Simulation summary

compound & space group & case & theory & remark & result \\
\hline
bare Cu(111) & - & (cyclopentadienyl)tris(dimethylamido)hafnium adsorbed on a full inhibitor layer of butylamine (bound by BuNH2 → C4H10N* + ½ H2; 6.1 per nm²), 1.48 nm² cell & optB88-vdW//r²SCAN+rVV10 & not checked against measurements & adsorption energy of the intact molecule, negative when bound -0.66 eV \\
low-cristobalite SiO$_2$ (101) facet terminated by single silanols at 4.9/nm² & - & C atom (in a molecule with no bond to the surface; bonded to H and 2 O) of intact adsorbed HCOOH, θ = 0.61 nm⁻² & HSE06 ΔSCF on r²SCAN+rVV10 geometries & its lab check passed, but had no case like this; less sure, as electrons probably drifted into a level that the hole pulls down & E$_B$(C 1s) (adsorbate-free surface E$_{vac}$ = 0, calibrated to one experimental line) 295.77 eV \\
isolated neutral Co–Re atom pair & - & lowest electronic state found, classical scattering, repulsive part of the potential, vs. center-of-mass energy & scalar-relativistic r²SCAN & not checked against measurements & diffusion cross section at 100 eV 3.93 Å²; diffusion cross section at 300 eV 2.63 Å²; diffusion cross section at 1000 eV 1.55 Å²; diffusion cross section at 3000 eV 0.874 Å² \\
Ta & Im-3m, cubic & pulled along [100] under a steady isostatic pressure of 8 GPa, otherwise free to deform, stress and strain zeroed after pressurization & r2SCAN & - & ΔV/V$_0$ at 1% tensile strain 0.2 %; ΔV/V$_0$ at 2.5% tensile strain 0.7 %; ΔV/V$_0$ at 5% tensile strain 1.4 %; ΔV/V$_0$ at 7.5% tensile strain 2.0 %; ΔV/V$_0$ at 10% tensile strain 2.7 %; ΔV/V$_0$ at 12.5% tensile strain 3.3 % \\
the aqueous half-reaction [CrF3(H2O)3] + e⁻ ⇌ [CrF3(H2O)]⁻ + 2 H2O & - & - & r²SCAN-D4/SMD//B3LYP-D4 with no outer waters and a literature proton hydration energy & the same calculation in ωB97M-V/SMD missed its lab check; the method's mean absolute error on like measurements is 0.26 V; a structure keeps a stray imaginary mode & E°_red (vs. SHE) -1.22 V \\
MoF$_5$/CH$_3$OH thermal ALD process for Mo on Mo(110) & - & doses: 10 Pa for 2 s then 100 Pa for 10 s, with 5 s purges & a mean-field microkinetic model on r²SCAN+rVV10//rev-vdW-DF2 (worse than guessing on published processes) & this model missed its lab check; saturation is unsure, as dense layers rebuild the surface; no growth of Mo, with solid MoF3 favoured; that may be false, as this functional puts deposition too far uphill; a gap in growth may be false, as a full layer can jam in the model & net Mo gain per ALD cycle at a substrate temperature of 300 °C 0.00 atoms/nm² \\
amorphous Al$_2$O$_3$ with 7.2 OH per 100 Å² of surface & - & reaction O-[C4H12NSi]* + Hf(NMe2)4 → O-Hf(NMe2)3* + [C4H12NSi]NMe2 (Hf(NMe2)4 = tetrakis(dimethylamido)hafnium) at a full inhibitor layer of bis(dimethylamino)dimethylsilane (bound by SiMe2(NMe2)2 + H* → SiC4H12N* + C2H7N; 1.8 per nm²), cell footprint 1.11 nm² & optB88-vdW//r²SCAN+rVV10 & not checked against measurements; from a constrained structure, not a true saddle; one patch of a glass that a learned potential made; the slab has a lower form & apparent activation energy relative to the separated reactants 1.33 eV; reaction barrier from the adsorbed state 2.18 eV \\
6.25 cat.% Mo-doped tetragonal HfO$_2$ (P42/nmc) with compensating vacancies on 3.12% of cation sites & - & stress-free, Hf$_{29}$Mo$_2$O$_{64}$ SQS supercell, one configuration & r2SCAN & the same calculation in r2SCAN+rVV10 missed its lab check; the tetragonal cell is distorted, and is tetragonal only on average & energy referenced to the polar Pca21 structure 24.5 meV per formula unit \\
hydrogen interstitial (H_i) in amorphous Ga-Zn oxide with Ga:Zn = 1:5 & - & 150-atom cell, configuration 5, Fermi energy at the conduction band edge, ½H$_2$ reference & HSE06 & a learned potential made the glass; the activation energy is too high, to judge by measurements & ΔE$_f$(min) + ΔE$_m$(long-range) for charge state +1 0.54 eV \\
CoSi (cobalt silicide) & P2$_1$3, cubic & freestanding 1.1 nm (100) film, 20 atomic planes, top and bottom Co/Si-terminated and truncated 0.87 Å above the next Co/Si plane & PBEsol on rescaled r²SCAN geometries & functionals differ widely on its moments & maximum magnetic moment per atomic site 0.00 μ_B \\
D019 MoRh3 & P63/mmc & r2SCAN structure & HSE06 & - & ρ₀λ product along a (constant mean free path approximation) 10.6 ×10⁻¹⁶ Ω m²; product of bulk resistivity and electron mean free path for current along c, with constant mean free path 7.76 ×10⁻¹⁶ Ω m²; ρλ product (constant mean free path, from the direction-averaged conductivity) 9.45 ×10⁻¹⁶ Ω m² \\
Ni4 cluster adsorbed on the bare WC(0001) surface with W termination & - & no chemical reaction with the support & r²SCAN+rVV10 & this method missed its lab check & energy of the heaped or upright form less the flat-lying form 1.59 eV \\
bare Rh(111) & - & surface Rh atom (bonded to H and 9 Rh, and to C of the adsorbate; 0.1 Å above the adsorbate-free surface's top heavy atom; one of 2 alike) beside intact adsorbed Ru(EtCp)2, coverage 1.01 per nm² & r²SCAN+rVV10 & partly dissociated, with a bond stretched by over 18% & Rh–H bond length 1.97 Å; shortest Rh-Rh bond distance 2.68 Å; Rh-Rh bond length (max) 2.72 Å; Rh–C bond length to the adsorbate 2.33 Å \\
Ir_Pd in free-standing monolayer penta-PdSe$_2$ & - & - & r²SCAN+rVV10 & a lower bound, as the guest's own compounds aren't counted; not checked against measurements & ΔE$_f$, neutral charge state, Se-rich, Ir supplied by fcc Ir 0.93 eV; ΔE$_f$, neutral charge state, Pd-rich, Ir supplied by fcc Ir 1.44 eV \\
α-PbO2-type TiO2 with 4 Al for Ti and 2 O vacancies in 16 formula units & - & lowest arrangement found, stress-free, space group P-1 & r²SCAN+rVV10 & not checked against measurements; the α-PbO2-type cell's phonons weren't tested & shortest lattice parameter 4.543 Å; second-largest lattice parameter 4.868 Å; maximum lattice parameter 5.500 Å; V$_f$.u. 30.32 Å^3; maximum atomic displacement from ideal positions 0.49 Å \\
dissociative electron capture by CHF$_2$OCH$_3$ in the gas phase giving CHF$_2$ + OCH$_3$⁻ & - & parent molecule: difluoromethyl methyl ether & B2GP-PLYP-D3(BJ)//ωB97X-D3(BJ) & not checked against measurements & thermochemical threshold at 0 K 2.72 eV \\
Si (Fd-3m) doped with 1.85 at.% substitutional Ga (9.2×10²⁰ cm⁻³) & - & periodic dopants in charge state q = 0, undoped lattice parameters from r2SCAN & r2SCAN & not checked against measurements & change in the hole Fermi energy due to spin-orbit coupling (measured down from the valence band edge, rigid-band undoped host, same hole count) 0.015 eV \\
the reaction C2H4* → 2 CH2* on Sc/Si-terminated ScSi(010) (axes c < a < b) & - & - & RPBE//rev-vdW-DF2 & the program warned about an electronic state & energy barrier for the surface reaction from the adsorbed initial state 2.07 eV; E$_{TS}$ relative to the gas-phase reactant 1.72 eV \\
fcc Ir(110) with one adsorbed Cl atom per cell & - & 125 Å² surface cell & LAK + Boltzmann transport & the same calculation in r2SCAN missed its lab check & 1 − p, with p the Fuchs specularity parameter (0 for specular reflection) 0.570; resistivity increase due to surface scattering times film thickness, per surface, for thick films, averaged over the direction of current flow 4.04 μΩ cm nm; thickness-normalised excess resistivity Δρ·d for one surface of a thick film, current in the [1-10] direction 2.95 μΩ cm nm; thickness-normalised excess resistivity Δρ·d for one surface of a thick film, current in the [001] direction 5.13 μΩ cm nm; per-defect diffuse scattering cross section 10.9 Å²; defect-induced increase in the resistivity-thickness product, scaled to a defect density of 1 nm⁻² 0.77 μΩ cm nm \\
hydrogen interstitial near the heterointerface of an amorphous HfO$_2$ film on amorphous InGaZnO$_4$ & - & site in a-HfO$_2$ at 3.7 Å from interface no. 2, bound to 1 O in the +1 state and to 2 Hf in the -1 state & HSE06 & one site in one model & net spin magnetic moment in charge state +1 0.00 μ_B; shortest interatomic distance from the H atom to a bonded neighbour, O, charge state +1 0.964 Å; IAO charge of the H atom, charge state +1 0.36 e \\
Ge-doped GaN (P63mc, 6.25% of N sites substituted, 2.7×10²¹ cm⁻³) & - & neutral dopants on a regular lattice, r2SCAN cell of the dopant-free crystal, SOC off & LAK on r²SCAN geometries & not checked against measurements; the valence band edge is ill-defined & theoretical mean energy of the majority-spin Ge p level in the gap (above the valence band edge) 0.86 eV; theoretical bottom of the majority-spin Ge p level in the gap (above the valence band edge) -0.48 eV; theoretical top of the majority-spin Ge p level in the gap (above the valence band edge) 1.93 eV; electron filling of the majority-spin germanium p level in the bandgap 92 %; share on Ge of the majority-spin Ge p level in the gap 31 % \\
tungstenite (WS$_2$) & P6$_3$/mmc, hexagonal & substitutional Pb impurity at the W site ($\mathrm{Pb_{W}}$) & r²SCAN+rVV10 with HSE06 band edges & - & zero-phonon transition energy for hole capture by the q = -2 defect 1.04 eV; E$_{rel}$ (h⁺ capture at q = -2) 0.04 eV; PL FWHM (300 K, hole capture, initial charge -2) 0.11 eV \\
amorphous InGaZnO$_4$ quenched at 3 K/ps & - & In atom (bonded to 6 O; 3.70 Å from the defect) at an O vacancy holding two H (charge +2; as one H on metal and a hydroxyl; the missing O was bonded to 2 In and 1 Ga; nearest metals Ga at 1.9 Å, In at 2.0 Å, In at 2.3 Å, Ga at 3.3 Å and Zn at 3.6 Å) & LAK on r²SCAN geometries & such values missed their lab check, which had only other elements; a learned potential made the glass; the sign means little, as η is near 1 & quadrupole coupling constant C_Q of ¹¹⁵In 237 MHz \\
atomic O adsorbed on a free monolayer of MoS2, with one top S in 16 missing & - & coverage 0.72 per nm² & rev-vdW-DF2//r²SCAN+rVV10 & not checked against measurements & E$_{ads}$ (negative for stable adsorption) -7.29 eV; adsorption energy per half O$_2$ molecule consumed, free O$_2$ as reference -4.21 eV \\